Computed values

With PBE0, we obtain for CuAu-ordered Al$_{0.5}$Ga$_{0.5}$N (remark: doubtful: it includes the strain energy of another functional's geometry) a mixing enthalpy with respect to F$\bar{4}$3m GaN and F$\bar{4}$3m AlN of 0.717 meV per atom.